Computed values

- decomposition of the NiI adsorbate to Ni and I adatoms on nickel (111): rev-vdW-DF2 (remark: this method missed its lab check) activation barrier from the adsorbed reactant 0.14 eV